Calculated properties

tetragonal BaCr$_2$As$_2$(1 0 1) surface (I4/mmm, No. 139), 11.5 Å slab; PBEsol (remark: not the ground state); workfunction 4.08 eV
cubic cadmium(II) oxide(0 0 1) surface (Fm$\bar{3}$m, No. 225), 7.1 Å slab; PBEsol (remark: doubtful); workfunction 4.96 eV
rhombohedral Y$_4$AgHg$_2$In(11$\bar{2}$0) surface (R$\bar{3}$m, No. 166), 12.9 Å slab; r2SCAN; workfunction 3.66 eV
orthorhombic HfWO$_4$(0 1 0) surface (Cmmm, No. 65), 7.0 Å slab; PBE; workfunction 3.52 eV
FeB-type HfSi (Pnma), (010) surface, 5.6 Å film; PBEsol; workfunction 3.89 eV
rhombohedral RuNiSi$_4$(11$\bar{2}$0) surface (R$\bar{3}$m, No. 166), 5.8 Å slab; PBEsol; workfunction 4.78 eV
cubic titanium monosilicide(1 1 0) surface (Fm$\bar{3}$m, No. 225), 3.6 Å slab; PBEsol; workfunction 4.63 eV
orthorhombic TiAl$_2$(0 0 1) surface (Cmcm, No. 63), 3.8 Å slab; r2SCAN; workfunction 4.20 eV
WC-type NbN (P-6m2), (11-20) surface, 7.3 Å film; PBE; workfunction 4.01 eV; vs observed: NbN (phase not stated): work function = 3.92 eV
orthorhombic Mg$_2$Bi(0 1 0) surface (Amm2, No. 38), 5.3 Å slab; PBEsol; workfunction 3.26 eV
monoclinic ZrSnSe$_4$ (P2/m, No. 10), free-standing 2D crystal, 3L; LDA; workfunction 6.12 eV
L12 PtNi3 (Pm-3m), (111) surface, 8.4 Å film; LDA; workfunction 5.58 eV